crystal & symmetry & system & theory & remark & result \\
\hline
SnSiGeO6 & P1 & +2.4% biaxial strain in the (010) plane & WC & doubtful & reciprocal of the direction-averaged inverse hole effective mass 4.526 mₑ \\
Mg-Rh-Al compound Mg$_{2}$RhAl$_{3}$ & R-3m & under 15 GPa & r2SCAN+SOC & - & volume per atom 14.8 Å³/atom \\
Sc-Pt-Cu-Sn compound ScPtCuSn & F-43m & - & HSE & doubtful: it includes the strain energy of another functional's geometry & formation energy from the elements -0.83 eV per atom \\
Sc2SbSe & R-3m & - & MACE-MPA-0 (machine-learned potential) & - & VRH shear modulus G 41.47 GPa; Young's modulus (Voigt–Reuss–Hill average) 102.5 GPa; elastic constant C$_{11}$ 111.1 GPa; elastic constant C$_{12}$ 32.56 GPa; elastic constant C$_{13}$ 47.26 GPa; elastic constant C$_{33}$ 104.8 GPa \\